Sn2HgBi2 (I4/mmm) by PET-OMat-S (machine-learned potential) => elastic stiffness constant C11 20.73 GPa, elastic stiffness constant C12 31.51 GPa, elastic stiffness constant C13 18.66 GPa, elastic stiffness constant C33 33.78 GPa, elastic stiffness constant C44 -0.63 GPa
KP₆ (Pm3̄m, cubic) by hybrid DFT (HSE06) => elastic stiffness constant C11 20.69 GPa, elastic stiffness constant C12 5.66 GPa, elastic stiffness constant C44 -2.47 GPa
Zr₄AuCu (I422, tetragonal) by SevenNet-l3i5 (machine-learned potential) => elastic stiffness constant C11 141.5 GPa, elastic stiffness constant C12 109.0 GPa, elastic stiffness constant C13 88.77 GPa, elastic stiffness constant C33 134.7 GPa, elastic stiffness constant C44 25.28 GPa
Ba₂AsH (P4/nmm, tetragonal) by PET-OMat-S (machine-learned potential) => elastic stiffness constant C11 28.57 GPa, elastic stiffness constant C12 50.69 GPa, elastic stiffness constant C13 12.59 GPa, elastic stiffness constant C33 81.27 GPa, elastic stiffness constant C44 11.28 GPa